Cu diffusion along the coincidence interface of Ru(0001) with N-terminated TiN(111), matched at 16:13 surface cells, rotated by 13.9°, TiN strained by 0.3% and 0.3%; RPBE (remark: the same calculation in r2SCAN missed its lab check; an idealized interface; not relaxed in its magnetic state); energy of substitutional Cu paired with an Ru-site vacancy, relative to the lowest-energy Cu state there 0.64 eV